RbIF in I4/mmm, fixed CsIF cell | DFT-HSE06 | mean distance to the closest neighbouring atom: 2.704 Å | ⟨d⟩ from the Rb site to its 5 NNs: 3.079 Å
ordered In0.75Ga0.25P in Amm2, fixed In3GaAs4 cell | DFT-r2SCAN | mean distance to the closest neighbouring atom: 2.548 Å | ⟨d⟩ from the P site to its 4 NNs: 2.600 Å
KZn4P2As in P4/mmm, on the lattice of RbZn4P2As | DFT-HSE06 | mean distance to the closest neighbouring atom: 2.605 Å | ⟨d⟩ from the K site to its 20 NNs: 3.900 Å
GaSnSb in P-3m1, +3% [1-100] uniaxial strain, lateral dimensions fixed | DFT-r2SCAN | mean distance to the closest neighbouring atom: 2.672 Å | minimum first-shell distance around Sb: 2.744 Å | maximum distance from Sb to its first-shell neighbors: 2.840 Å
InAl2PAs2 in I-4m2, fixed GaAl2PAs2 cell | DFT-PBEsol | mean distance to the closest neighbouring atom: 2.398 Å | ⟨d⟩ from the In site to its 4 NNs: 2.540 Å
BaTiAs2 in P6_3/mmc, (0001) biaxial strain, ε∥ = +3.6%, ε⊥ = 0 | DFT-r2SCAN | mean distance to the closest neighbouring atom: 2.864 Å | minimum first-shell distance around As: 2.720 Å | maximum distance from As to its first-shell neighbors: 2.720 Å
Ba2Bi3 in Immm, (001) biaxial strain, ε∥ = +2%, ε⊥ = 0 | DFT-r2SCAN | mean distance to the closest neighbouring atom: 3.501 Å | minimum first-shell distance around Ba: 3.714 Å | maximum distance from Ba to its first-shell neighbors: 3.751 Å
Au2MnGeS4 in I-4, fixed Ag2MnGeS4 cell | DFT-r2SCAN | mean distance to the closest neighbouring atom: 2.347 Å | ⟨d⟩ from the Au site to its 4 NNs: 2.532 Å
CdTiSeO6 in P312, fixed CdTiTeO6 cell | DFT-HSE06 | mean distance to the closest neighbouring atom: 1.897 Å | ⟨d⟩ from the Se site to its 6 NNs: 1.811 Å
WCu5 in R32, fixed WPt5 cell | DFT-r2SCAN | mean distance to the closest neighbouring atom: 2.755 Å | ⟨d⟩ from the Cu site to its 12 NNs: 2.784 Å
tetradymite-type Sb2SeTe2 in R-3m, +4.5% shear strain between [1-100] and [0001] | r2SCAN+D3(BJ) | mean distance to the closest neighbouring atom: 2.977 Å | minimum first-shell distance around Sb: 2.971 Å | maximum distance from Sb to its first-shell neighbors: 3.009 Å
Ti4PtCu in P4/mmm, fixed Ti4PtAg cell | DFT-r2SCAN | mean distance to the closest neighbouring atom: 2.762 Å | ⟨d⟩ from the Cu site to its 12 NNs: 2.868 Å
Ca2Pt2Ga in Immm, fixed Ca2Pt2Sn cell | DFT-r2SCAN | mean distance to the closest neighbouring atom: 2.816 Å | ⟨d⟩ from the Ga site to its 4 NNs: 2.650 Å
cubic KTaO3, +1.2% [110]/[001] shear strain | DFT-PBEsol | mean distance to the closest neighbouring atom: 2.155 Å | minimum first-shell distance around O: 1.993 Å | maximum distance from O to its first-shell neighbors: 1.993 Å
ordered Al0.5Sc0.5N in C2/m, (100) biaxial strain, ε∥ = +3%, ε⊥ = 0 | DFT-r2SCAN | mean distance to the closest neighbouring atom: 2.129 Å | minimum first-shell distance around Al: 2.067 Å | maximum distance from Al to its first-shell neighbors: 2.335 Å
MgHfF6 in R-3, fixed MgTiF6 cell | DFT-PBEsol | mean distance to the closest neighbouring atom: 1.972 Å | ⟨d⟩ from the Hf site to its 6 NNs: 1.994 Å